Calculated properties

r2SCAN+rVV10 predicts that tetragonal SrTiO₃(001) in a reconstructed, hydroxylated SrO-terminated form with OH shared between two Sr and lattice OH, after Cl substitution of 1.7 OH nm⁻² (1.21 nm² surface cell) has a number of broken back bonds in the cell of 0.

LAK on r2SCAN geometries predicts that an O atom (of a hydroxyl; neighbours Zn at 2.10 Å (which has 4 O), Zn at 2.13 Å (4 O), In at 2.19 Å (5 O); H at 0.989 Å; 0.99 Å from the defect) at interstitial H (charge -1; as a hydroxyl; nearest metals Zn at 2.5 Å, Zn at 2.6 Å, Ga at 2.7 Å, In at 2.9 Å and Zn at 3.0 Å) in amorphous 1:1:2 indium-gallium-zinc oxide (remark: such values missed their lab check; a learned potential made the glass; metals trap two of the electrons, and in HSE06 such forms are almost never as stable as charge +1; includes a lasting rearrangement of the glass) has a quadrupole coupling C_Q of ¹⁷O of -5.19 MHz and a field-gradient asymmetry η of 0.41.

HSE predicts that the v_{B}–Mg_{B} pair in c-BN (charge -1, spin 1/2, about C1 symmetry, nucleus: B with 4 N at 1.53 to 1.58 Å, 1.53 Å from the atom with the most spin) (remark: the ground state is unsure) has a quadrupole coupling eQVzz/h of ¹¹B of -0.38 MHz, a field-gradient asymmetry η of 0.86, a net spin on the atom (in its Voronoi cell) of -0.003 electrons, a net s spin on the atom (in its PAW sphere) of -0.004 electrons and a net p spin on the atom (in its PAW sphere) of -0.009 electrons.

LC-ωPBE-D3(BJ)/SMD//B3LYP-D4 predicts that the aqueous-phase reaction of OH⁻ with Ge(GeH₃)₂F-GeH₃ (Ge cluster model) that breaks the Ge-Ge bond (extra explicit waters: 3, etchant: 1 M, mechanism: associative) (remark: this method missed its lab check; the change with temperature is unreliable; ωB97M-V's barriers for Ge and SiGe are far above those from measured etch rates) has a log10 of the Eyring rate per bond in s⁻¹ (80 °C, 1 mol/L of etchant) of -2.6.

DD-PBE0 on HSE06 geometries predicts that the N_{C}–Cl_{C} pair in 4H-SiC in P6₃mc, no. 186 (4H polytype, charge +1, spin 1/2, on the hexagonal site of C and the hexagonal site of C, about C1 symmetry, nucleus: Cl with 3 Si at 2.21 to 2.43 Å, part of the defect, 2.43 Å from the atom with the most spin) has a quadrupole coupling eQVzz/h of ³⁵Cl of 21.8 MHz and a net spin on the atom (in its Voronoi cell) of 0.020 electrons.

LC-ωPBE-D3(BJ)/SMD//B3LYP-D4 predicts that the reaction in which H₂O₂ keeps its own O–O bond while splitting the Hf–O bond of HfF₃–OSi(OH)₃ (a cluster model of hafnium silicate) in water (plus 3 explicit H2O, etchant conc. 1 M, route beginning with attachment of the incoming group to the metal) (remark: this method missed its lab check; B3LYP-D4 and ωB97M-V disagree, so the saddle may be misplaced; the metal has fewer neighbors than in many solids, so may react far more easily than its film; the metal may hold too few waters; ωB97M-V's barriers on metals are below measured ones; forms with a further bridge, which can be much lower, were left out) has a Gibbs energy barrier at 25 °C (largest rise from the reactants or any minimum reached first) of 45.8 kJ/mol and a log10 of the Eyring rate per bond in s⁻¹ (25 °C, 1 mol/L of etchant) of 4.8.

TASK gives V_Si near the interface of a pseudomorphic Si₀.₇₅Ge₀.₂₅ epilayer on Si(001) (located in Si, interface 1 at a distance of 3.4 Å) (remark: one site in one model; the same calculation in HSE06 missed its lab check) a transition level above valence band of Si0.75Ge0.25 (-1/-2) of 0.42 eV.

HSE06 on r2SCAN geometries gives As_In at the In core of the 30° Shockley partial dislocation in InP in F4̄3m, no. 216 (Burgers vector 1/6⟨112⟩, line along ⟨110⟩, glide plane (111), core structure: glide set, with its core atoms paired along the line, one defect per 16.7 Å of line) (remark: the same calculation in r2SCAN missed its lab check in Si; includes the potential of a charged line, which depends on the cell) a binding energy to the dislocation (positive if they attract, Fermi level 0.83 eV above the valence band) of 1.82 eV and a binding energy to the dislocation (positive if they attract, Fermi level 1.33 eV above the valence band) of 1.18 eV.

ωB97M-V/SMD//B3LYP-D4 gives the aqueous reaction H2O2 + H16Ge10 (SMILES [GeH2]1[GeH]2[GeH2][GeH]3[GeH2][GeH]1[GeH2][GeH]([GeH2]2)[GeH2]3) → H2O + H16Ge10O (SMILES [O]1[GeH2][GeH]2[GeH2][GeH]3[GeH2][GeH]1[GeH2][GeH]([GeH2]2)[GeH2]3) (solutes in molecular (undissociated) form, 1 M in pure water, implicit solvation only) (remark: checked against only a few measurements) a Gibbs energy of reaction at 25 °C of -325.7 kJ/mol and an electronic energy of reaction of -338.8 kJ/mol.

transition-state theory on rev-vdW-DF2//r2SCAN+rVV10 predicts that the reaction O-H* + CoCp2 → O-Co(C5H5)* + CpH (first ligand exchange) on hydroxylated monoclinic HfO₂(1̄11) with 2.3×10¹⁴ cm⁻² terminal and 2.3×10¹⁴ cm⁻² bridging OH groups (1.31 nm² surface cell) (remark: r2SCAN+rVV10 missed its lab check on barriers; a higher saddle may lie on the way; a spin crossing wasn't calculated; the barrier may be largely the molecule's release from another site) has a log10 of the rate constant of crossing the barrier in s⁻¹ (from the adsorbed state, 100 °C) of -1.6, a log10 of the rate constant of crossing the barrier in s⁻¹ (from the adsorbed state, 200 °C) of 1.6, a log10 of the rate constant of crossing the barrier in s⁻¹ (from the adsorbed state, 300 °C) of 3.7 and a log10 of the rate constant of crossing the barrier in s⁻¹ (from the adsorbed state, 400 °C) of 5.2.

HSE predicts that Ge on Zr's site next to La on Zr's site in monoclinic ZrO2 in P21/c (charge 0, spin 1/2, about C1 symmetry, nucleus: Zr with 7 O at 2.06 to 2.21 Å, 2.18 Å from the atom with the most spin) (remark: a lower, rearranged state exists; the isotropic part lacks core polarization) has an axial ⁹¹Zr hyperfine coupling b (A∥ = a + 2b) of 0.35 MHz.

RPBE on r2SCAN geometries gives vacancy-assisted K migration in Rh in Fm3̄m, no. 225 (substituting for Rh, as a complex with a vacant Rh site) (remark: the same calculation in r2SCAN missed its lab check on differences between solutes) an activation energy of diffusion with equilibrium vacancies of 2.65 eV and an activation energy of diffusion at a fixed vacancy concentration of 0.89 eV.

r2SCAN with a full core hole gives an O atom (neighbours Ga at 1.86 Å (which has 4 O), Ga at 2.09 Å (6 O), In at 2.19 Å (6 O), In at 2.40 Å (6 O)) in amorphous In-Ga oxide (In:Ga = 3:1) (defect-free, quenched sample 6, rearranged to a lower form, 1 eV broadening, energy scale calibrated to ZnO's measured peak) (remark: such values missed their lab check; a learned potential made the glass) an onset of the O K-edge absorption (where the cross-section reaches 0.25 Mb) of 531.89 eV, a centroid of the O K-edge absorption (over 528 to 548 eV) of 538.62 eV, a peak energy of the O K-edge absorption (1st of 6 peaks) of 533.3 eV, a peak energy of the O K-edge absorption (2nd of 6 peaks) of 535.1 eV, a peak energy of the O K-edge absorption (3rd of 6 peaks) of 537.1 eV and a peak energy of the O K-edge absorption (4th of 6 peaks) of 539.3 eV.

LAK on r2SCAN geometries gives an O atom (bonded to 3 Ga; 2.95 Å from the defect) at an O vacancy holding one H (charge +1; as H on metal; the missing O was bonded to 1 In and 2 Ga; nearest metals Ga at 1.8 Å, In at 2.2 Å, Ga at 2.5 Å, Ga at 3.4 Å and Ga at 3.8 Å) in amorphous 2:3:1 indium-gallium-zinc oxide (remark: such values missed their lab check; a learned potential made the glass) a quadrupole coupling C_Q of ¹⁷O of 5.52 MHz.

r²SCAN predicts that C on O's site next to a vacancy of O in beta-Ga2O3 in C2/m (on the O site with 4 Ga neighbours at a mean 2.01 Å and the O site with 3 Ga neighbours at a mean 1.87 Å, net spin 0 μB at charge +2 and 1 μB at charge +1, in a metastable form at charge +1) (remark: one charge is never the lowest (negative U); such values missed their lab check) has a relaxation energy (charge +2, from the geometry of charge +1) of 2.06 eV.

r2SCAN+rVV10 gives a single Nb adatom on bare rutile TiO2(110) (no chemical reaction with the support) (remark: this method missed its lab check; rests on an intact structure that is metastable against reacting with the surface; depends on the slab's thickness) a binding energy against the free atom (positive if bound) of 4.73 eV.

HSE06 ΔSCF on r2SCAN+rVV10 geometries gives a surface Y atom (bonded to 5 O, and to 2 F of the adsorbate; 0.8 Å below the adsorbate-free surface's top heavy atom) beside reacted MoF6 (split into F5Mo (on O and Y) and F (on Y)) on bare bixbyite Y2O3(111) (coverage 0.52 per nm²) (remark: its lab check passed, but had no case like this; other products may be lower; less sure for a transition metal in a compound) a core-level Y 3d5/2 binding-energy shift (relative to the substrate's own line) of 0.47 eV.

PBEsol on r2SCAN geometries gives substitutional bismuth on an zirconium site in a-Zr₄₁Si₁₁N₄₈ (average over sites) (remark: not checked against measurements; a learned potential made the glass; some hops end in hardly any well; other atoms move most in some hops; sites were chosen for an easy hop of the host's atom) a barrier to hop into a neighbouring Zr vacancy of 0.80 eV.

r2SCAN on HSE06 geometries predicts that As on N's site next to Ca on Ga's site in wurtzite GaN in P63mc (charge +2, spin 1/2, about C1 symmetry, nucleus: N with 1 As at 1.88 Å, 2 Ga at 1.95 to 1.96 Å and 1 Ca at 2.22 Å, 1.88 Å from the atom with the most spin) has a quadrupole coupling eQVzz/h of ¹⁴N of 3.86 MHz and a net spin on the atom (in its Voronoi cell) of 0.102 electrons.

HSE gives the v_{O}–La_{Zr} pair in HfZrO₄ in Pc, no. 7 (polar orthorhombic phase, Hf and Zr in alternate (001) planes, charge 0, spin 1/2, on the O site with 1 Hf and 2 Zr at a mean 2.11 Å, about C1 symmetry, nucleus: Zr with 6 O at 2.02 to 2.24 Å, 3.58 Å from the atom with the most spin) (remark: the isotropic part is numerically unsure by about 3 MHz; the isotropic part lacks core polarization) a principal ⁹¹Zr hyperfine value (smallest in size) of -25.3 MHz, a principal ⁹¹Zr hyperfine value (middle in size) of -29.2 MHz and a principal ⁹¹Zr hyperfine value (largest in size) of -61.4 MHz.

rev-vdW-DF2 gives the reaction Sc(CH3NC(CH3)NCH2)Cp2* → ScCp2* + CH3NC(CH3)NCH2* on Sc/Si-terminated ScSi(010) (axes c < a < b) (remark: this method puts whole depositions too far uphill; an adsorbate's ring lies on the surface, and has nearly left its metal) a reaction energy (each species adsorbed separately) of 0.17 eV.

optB88-vdW//rev-vdW-DF2 gives AlCl₃* dissociation to AlCl₂* and Cl* on the Al/Ir-terminated IrAl(110) surface with 15.6 preadsorbed Ir atoms per nm² (surface cell area 1.02 nm²) (remark: the same calculation in rev-vdW-DF2 missed its lab check on clean surfaces' barriers; an adsorbed state may be short-lived) an activation barrier from the adsorbed reactant of 0.22 eV.

one-shot HSE06 on r2SCAN+rVV10 orbitals and geometries gives a free-standing 6-cation-layer film of BCT-AlN (P42/mnm) with (100) faces (orientation referred to a 5.3 Å × 5.3 Å × 3.1 Å cell, 2×1 periodic cell, after adsorption of 2 HF per 33 Å² on each face) (remark: not checked against measurements) a surface energy (mean of both faces, relative to the crystal and free HF at 0 K) of -1.1 J/m2, an energy relative to the bulk wurtzite (P63mc) phase and free HF at 0 K of -124.1 meV per cation, an energy of the crystal that it was cut from relative to the bulk wurtzite (P63mc) phase of 66.6 meV per cation and an energy change from the bare film (per HF taken up, negative if favorable) of -2.846 eV.

r²SCAN gives F on O's site next to a vacancy of In in bixbyite In2O3 in Ia-3 (on the In site with 6 O neighbours at a mean 2.19 Å, net spin 1 μB at charge -1 and 0 μB at charge -2) (remark: one charge is never the lowest (negative U); this method missed its lab check) a transition level above valence band (-1/-2) of 1.00 eV and a transition level below conduction band (-1/-2) of 0.67 eV.